DFT results

crystal	system	method	remark	coverage-induced shift of the transition-state energy from its clean-surface value, both relative to the gas phase [eV]
reaction RuCp2* → Ru(Cp)* + (Cp)* on Ru(0001) precovered with 7.5 CO per nm²	A = 1.59 nm²	rev-vdW-DF2	this method missed its lab check on clean surfaces' barriers; DFT didn't follow the whole path; the clean surface's value is doubtful	-0.44
the reaction N2H4* → 2 NH2* on Mo(110) precovered with 1.7 C6H6 per nm²	1.75 nm² cell	r2SCAN+rVV10//rev-vdW-DF2	the same calculation in rev-vdW-DF2 missed its lab check on clean surfaces' barriers; the clean surface's cell may differ in width	0.32